First-principles data

crystal  symmetry  case  theory  density of states within about 0.2 eV of the Fermi level [states/eV per atom]
CoHf₂Si₂(010) surface  C2/m, monoclinic  7.7 Å film  PBEsol  0.842